Simulation summary

- methylated amorphous SiO2 (a model of SiOCH), with 2.8 Si-CH3 and 1.4 OH per nm², carrying the product of Ru(chd)(CO)3 → Ru(chd)(CO)2* + CO, reaction Ru(chd)(CO)2* + H2 → RuH(CO)2(chd·H)* (and then RuC8H10O2 leaves to the gas), 1.45 nm² cell, gas at 10 Pa: transition-state theory on ωB97M-V//r²SCAN+rVV10 (remark: not checked against measurements; an upper limit; one patch of a glass that a learned potential made; the slab may have a lower form) log10 of the site-normalized net reaction rate in s⁻¹ at 150 °C, with competing channels neglected -1.6, log10 of the site-normalized net reaction rate in s⁻¹ at 250 °C, with competing channels neglected -0.8, log10 of the site-normalized net reaction rate in s⁻¹ at 350 °C, with competing channels neglected -0.3, log10 of the site-normalized net reaction rate in s⁻¹ at 450 °C, with competing channels neglected 0.1
- bare W(110), reaction [C4H12NSi]* + HfCp(NMe2)3 → NMe2* + [C4H12NSi]Hf(C5H5)(NMe2)2* (HfCp(NMe2)3 = (cyclopentadienyl)tris(dimethylamido)hafnium) at a full inhibitor layer of bis(dimethylamino)dimethylsilane (bound by SiMe2(NMe2)2 → SiC4H12N* + C2H6N*; 1.3 per nm²), 1.48 nm² cell, gas at 10 Pa: transition-state theory on r²SCAN+rVV10 (remark: not checked against measurements; from a constrained structure, not a true saddle; the final products' energy is unknown; with estimated vibrations) log10 of the site-normalized net reaction rate in s⁻¹ at 150 °C, with competing channels neglected -44.2, log10 of the site-normalized net reaction rate in s⁻¹ at 250 °C, with competing channels neglected -37.1, log10 of the site-normalized net reaction rate in s⁻¹ at 350 °C, with competing channels neglected -32.3
- a-Si3N4 with an areal density of 4.3 per nm² for NH2 and 4.3 per nm² for NH, reaction C2H3O2* + H2O → AcOH + OH* at a full inhibitor layer of acetic acid (bound by AcOH + NH2* → C2H3O2* + NH3; 4.3 per nm²), 1.16 nm² cell, gas at 10 Pa: transition-state theory on optB88-vdW//r²SCAN+rVV10 (remark: r2SCAN+rVV10 missed its lab check on layers' densities and losses; its edge-sharing tetrahedra may be unusually reactive; one patch of a glass that a learned potential made; the loss may only thin the layer; the saddle covers only part of the step; the slab has a lower form; the top comes before the co-reactant splits) log10 of the site-normalized net reaction rate in s⁻¹ at 150 °C, with competing channels neglected -4.5, log10 of the site-normalized net reaction rate in s⁻¹ at 250 °C, with competing channels neglected -3.7, log10 of the site-normalized net reaction rate in s⁻¹ at 350 °C, with competing channels neglected -3.1, log10 of the site-normalized net reaction rate in s⁻¹ at 450 °C, with competing channels neglected -2.7
- Ru(0001)-(2×2)-O (0.25 ML, hcp sites), reaction Hf(NEtMe)4 → Hf(NEtMe)3* + NEtMe* (Hf(NEtMe)4 = tetrakis(ethylmethylamido)hafnium), 1.01 nm² cell, gas at 10 Pa: transition-state theory on r²SCAN+rVV10 (remark: this method missed its lab check on sticking probabilities; crowded by its periodic images; the product can fall back, so it assumes a further step that takes 1 s) log10 of the site-normalized net reaction rate in s⁻¹ at 150 °C, with competing channels neglected 1.1, log10 of the site-normalized net reaction rate in s⁻¹ at 250 °C, with competing channels neglected 1.0, log10 of the site-normalized net reaction rate in s⁻¹ at 350 °C, with competing channels neglected 0.9, log10 of the site-normalized net reaction rate in s⁻¹ at 450 °C, with competing channels neglected 0.8